Calculated properties

| crystal | system | method | remark | In_Cu–V_Cu pair migration barrier along [-101] [eV] | In_Cu–V_Cu pair migration barrier along [1-21] [eV] |
|---|---|---|---|---|---|
| In diffusion along the coincidence interface between Cu (111) and Ru (0001) | 13:12 surface cells in registry, relative rotation 16.1°, ruthenium strained by -2.7% and -2.7% | GGA-PBEsol | the same calculation in r2SCAN missed its lab check; an idealized interface | 0.94 | 0.94 |